MACE-MPA-0 (machine-learned potential) predicts that tetragonal Ba$_3$SiSe$_5$ [I4/mcm] has a bulk modulus B of 35 GPa.

PET-OMat-S+D3(BJ) (machine-learned potential) gives AsSeBr [P3m1] a bulk modulus B of 16 GPa.

DFT (PBEsol) gives trigonal YTlGeI$_6$ [P312] a bulk modulus B of 15 GPa.

PET-OMAD-S (machine-learned potential) predicts that half-Heusler LiMgAs has a bulk modulus B of 51 GPa.

HSE06 hybrid DFT gives HfPd2In [Fm-3m] a bulk modulus B of 155 GPa.

PET-OMat-S (machine-learned potential) gives orthorhombic Al$_3$As$_2$Sb [Imm2] a bulk modulus B of 60 GPa.

DFT (PBEsol) predicts that MoAu2Cu [P4mm] has a bulk modulus B of 199 GPa.

DFT (PBEsol) gives RbK2LaBr6 [R3, No. 146] a bulk modulus B of 12 GPa.

PET-OMAD-S (machine-learned potential) gives orthorhombic Hf$_2$CuAl [Amm2] a bulk modulus B of 114 GPa.

DFT (PBEsol) gives HfPtSi [P63mc] a bulk modulus B of 177 GPa.

SevenNet-l3i5+D3(BJ) (machine-learned potential) predicts that In2Br5Cl [P1] has a bulk modulus B of 14 GPa.

DFT (PBEsol) gives AuPt2Zn [P4/mmm] a bulk modulus B of 214 GPa.